[r2SCAN+rVV10] KAgZrSe3 [P21/m]: average electron effective mass = 0.74 m_e
[r2SCAN+U+rVV10] ordered TiI0.5Br1.5 [Pmn2_1, no. 31]: average electron effective mass = 4.40 m_e
[r2SCAN+U] FeMoO4F [P4/nmm]: average electron effective mass = 3.80 m_e
[r2SCAN+rVV10] NaYZnCl6 [P-31c, no. 163]: average electron effective mass = 1.50 m_e
[r2SCAN+rVV10] RbCuUTe3 [Cmcm]: average electron effective mass = 2.50 m_e
[r²SCAN] NaAg2(HF2)F2 [Fmm2, no. 42]: average electron effective mass = 0.55 m_e
[r²SCAN] SrAg2O2 [I4_1/amd, no. 141]: average electron effective mass = 0.84 m_e
[r2SCAN+rVV10] KNaSe5 [Cm]: average electron effective mass = 0.36 m_e
[r2SCAN+rVV10] RaBrCl [Pnma, no. 62]: average electron effective mass = 0.58 m_e
[r2SCAN+rVV10] C10H7BrClNO [P-1, no. 2]: average electron effective mass = 7.50 m_e
[r²SCAN] Ag2MgInF7 weberite: average electron effective mass = 0.53 m_e
[r²SCAN] Li3Y3TiS8 [R-3m, no. 166]: average electron effective mass = 1.70 m_e
[r2SCAN+rVV10] C12H11Cl2HgNOS [P-1]: average electron effective mass = 2.10 m_e
[r2SCAN+rVV10] Li4CuAt5 [R3m, no. 160]: average electron effective mass = 0.22 m_e
[r2SCAN+U] LaCeBr5 [P21/m]: average electron effective mass = 47.00 m_e
[r²SCAN] HgFe(SCN)4 [I-4, no. 82]: average electron effective mass = 1.90 m_e